trigonal Pt$_2$TiS$_6$ (P$\bar{3}$1m)
functional: rev-vdW-DF2
harmonic average of the effective mass of holes over crystal directions: 0.503 m_e

hexagonal ordered Ge$_{1.5}$Si$_{1.5}$N$_4$ (P$\bar{6}$)
functional: DFT (PBEsol)
remark: doubtful
harmonic average of the effective mass of holes over crystal directions: 3.996 m_e